DFT results

| Formula | Case | Theory | Remark | out-of-plane kinetic energy of the departing fragment at 179.97 fs [eV] |
|---|---|---|---|---|
| monoclinic HfO₂(1̄11), initially bare, with O replaced by 2 F at 10.7 per nm² | recoil ejection of HfF2 from the surface, HfF₂ given 10.88 eV along the outward surface normal as one unit, bound by 4 Hf-F bonds, Hf 1.63 Å beneath the top atom, 1.31 nm² cell, T = 0 K, one MD run, leaving fragment counted as the kicked atoms and any ligands that stayed on them, without those that detached | r2SCAN molecular dynamics | may be off, as the trajectory didn't conserve energy well | 2.63 |